| formula | symmetry | functional | result |
|---|---|---|---|
| CoFeNi₆ | P4/mmm, no. 123 | r2SCAN | resistivity × MFP, worst axis 8.34 ×10⁻¹⁶ Ω m²; degree of transport spin polarisation 72 % |
| C₂₀H₁₂Cl₂HgN₂ | P2/c, no. 13 | r²SCAN+rVV10 | N-site Vzz -6.88 ×10²¹ V/m²; asymmetry parameter η of the N EFG tensor 0.20; magnitude of CQ(N) 3.40 MHz; highest ν_NQR(N) 2.72 MHz; Cl-site Vzz 19.2 ×10²¹ V/m²; asymmetry parameter η of the Cl EFG tensor 0.03 |
| Ba2Pt4CuZn3 | P-4m2 | r2SCAN | avg. Bader charge (Ba) 1.31 e; avg. Bader charge (Pt) -0.97 e; avg. Bader charge (Cu) 0.12 e; avg. Bader charge (Zn) 0.38 e |
| Ir5Ga6 | Immm | r2SCAN | plasma energy ħω_p 4.62 eV; vF,rms 6.41 ×10⁵ m/s; figure of merit ρ0λ 16.6 ×10⁻¹⁶ Ω m²; lowest free-carrier plasma energy 3.32 eV; ωp,max 5.99 eV; resistivity–mean free path product along the best axis 9.55 ×10⁻¹⁶ Ω m² |
| RbAg7Br12 | Im-3 | r²SCAN+rVV10 | avg. Bader charge (Rb) 0.86 e; avg. Bader charge (Ag) 0.62 e; avg. Bader charge (Br) -0.43 e |
| C₇H₂BrCl₂N | P2₁/c, no. 14 | r²SCAN+rVV10 | electron occupation of the 4p subshell per bromine atom 5.0; mean energy of the filled bromine 4p states measured from the valence band edge -1.74 eV; electron occupation of the 3p subshell per chlorine atom 5.0; mean energy of the filled chlorine 3p states measured from the valence band edge -3.00 eV |
| Sb₂Th | P4/nmm, no. 129 | r²SCAN+rVV10 | DOS(EF) 0.34 per eV per atom |
| C₂H₁₀Li₂N₂O₈S₂ | C2/c, no. 15 | r²SCAN+rVV10 | theoretical minimum vertical gap between the valence and conduction bands 6.53 eV |
| Ir₃La₂NiSb₄ | P4̄m2, no. 115 | r2SCAN | avg. Bader vol. (La) 22.2 Å³; avg. Bader vol. (Ni) 15.7 Å³; avg. Bader vol. (Ir) 24.0 Å³; avg. Bader vol. (Sb) 21.2 Å³ |
| Br₆Mg₂NaRb | C2/c, no. 15 | r²SCAN+rVV10 | minimum Mg–Br interatomic distance 2.44 Å; minimum Na–Br interatomic distance 2.84 Å; minimum Rb–Br interatomic distance 3.30 Å |
| Au₂PdY | Pmmn, no. 59 | r2SCAN | interband contribution to ε2 at 3 eV 11; interband contribution to ε2 at 5 eV 8.2 |
| FMnRaSb | P4/nmm, no. 129 | r²SCAN+rVV10 | avg. Bader charge (Ra) 1.58 e; avg. Bader charge (Mn) 0.68 e; avg. Bader charge (Sb) -1.37 e; avg. Bader charge (F) -0.88 e |